First-principles data

Compound  System  Method  Remark  ΔE of reaction with adsorbates at infinite separation [eV]
the reaction CH3CH2CH2C* → CH3CH2CHC* + H* on Ru(0001)  -  rev-vdW-DF2  not checked against measurements  -0.26
dissociation of adsorbed MoF6 into adsorbed MoF5 and F on F-precovered Mo(110) (7.1 F atoms per nm²)  slab area 1.12 × 10⁻¹⁴ cm² per cell  RPBE//rev-vdW-DF2  this method puts whole depositions too far uphill; the layer rearranges into a higher form than its reference, and a lower one may exist; an adsorbed state may be short-lived; it may split as it lands  -1.00